DFT results

* triclinic GeB2ZrS3O3 (space group P1, triclinic): r2SCAN+rVV10 mean electron effective mass 1.72 electron masses
* rhombohedral BaGa2As2O7 (space group R32, rhombohedral): DFT-PBEsol mean electron effective mass 1.76 electron masses
* monoclinic InGaSTe2 (space group Cc, monoclinic): DFT-PBEsol mean electron effective mass 0.26 electron masses
* Al2HfO5 (space group C2/c): DFT-PBEsol (remark: doubtful) mean electron effective mass 1.06 electron masses
* rhombohedral CdZn4Se2Te3 (space group R3m, rhombohedral): r2SCAN+D4 mean electron effective mass 0.11 electron masses
* rhombohedral In2C3N6 (space group R32, rhombohedral): DFT-PBEsol mean electron effective mass 1.43 electron masses
* tetragonal Ga5P2AsSb2 (space group I-4m2, tetragonal): DFT (LDA) mean electron effective mass 0.04 electron masses
* RbBaAs (space group P4/nmm): DFT-r2SCAN mean electron effective mass 0.29 electron masses
* monoclinic K3RbAg2Sb2 (space group Pm, monoclinic): DFT-PBEsol mean electron effective mass 0.35 electron masses
* orthorhombic BaSr2O3 (space group Immm, orthorhombic): DFT-r2SCAN mean electron effective mass 0.62 electron masses
* ScSeF (space group C2/m): SG4 mean electron effective mass 0.86 electron masses
* triclinic Cd2Mg3ZnTe6 (space group P1, triclinic): DFT-PBEsol mean electron effective mass 0.12 electron masses
* triclinic Al4SeS5 (space group P1, triclinic): DFT-r2SCAN mean electron effective mass 0.55 electron masses
* tetragonal In2AlGaS4 (space group I-42m, tetragonal): DFT-HSE06 mean electron effective mass 0.19 electron masses
* monoclinic HSbS2 (space group C2/m, monoclinic): HSE06+D3(BJ) mean electron effective mass 0.37 electron masses
* monoclinic Mg4TaPN6 (space group Cm, monoclinic): DFT-HSE06 (remark: doubtful) mean electron effective mass 0.89 electron masses
* Zn2SnSe3S (space group Cm): PBEsol+U mean electron effective mass 0.17 electron masses
* cubic MgZnRb2F6 (space group Fm-3m, cubic): DFT-HSE06 mean electron effective mass 0.50 electron masses
* cubic HfRuAl2 (space group F-43m, cubic): DFT-r2SCAN (remark: doubtful: the gap is so narrow that the bands may be inverted) mean electron effective mass 0.29 electron masses
* monoclinic KCP (space group Cc, monoclinic): DFT (LDA) mean electron effective mass 0.60 electron masses
* trigonal CsTiO6I (space group P312, trigonal): HLE17 (remark: doubtful) mean electron effective mass 1.10 electron masses
* TeSe3O8 (space group Pm): SCAN+rVV10 (remark: doubtful) mean electron effective mass 1.60 electron masses
* BiSb3Te4I4 (space group P3m1): HSE06+D3(BJ) mean electron effective mass 0.49 electron masses
* MgCd2Zn3Te6 (space group P3m1): DFT-PBEsol mean electron effective mass 0.08 electron masses
* orthorhombic Mg2GeZnO4 (space group Pmm2, orthorhombic): r2SCAN+rVV10 mean electron effective mass 0.41 electron masses
* monoclinic Ba2Ca2Ag4AsP3 (space group Cm, monoclinic): GAM (remark: doubtful: the gap is so narrow that the bands may be inverted) mean electron effective mass 0.65 electron masses
* trigonal MgCd3SeTe3 (space group P3m1, trigonal): DFT-r2SCAN mean electron effective mass 0.14 electron masses
* hexagonal HfSiC2 (space group P63mc, hexagonal): DFT-PBEsol mean electron effective mass 0.31 electron masses
* Cs2SeF2Cl4 (space group I4/mmm): DFT-HSE06 mean electron effective mass 0.94 electron masses
* Ba2CuO2F (space group R-3m): DFT-r2SCAN mean electron effective mass 1.19 electron masses
* cubic SrCaGe (space group F-43m, cubic): DFT-PBEsol mean electron effective mass 0.46 electron masses
* cubic Ca3SbBr3 (space group Pm-3m, cubic): r2SCAN+D3(BJ) mean electron effective mass 0.41 electron masses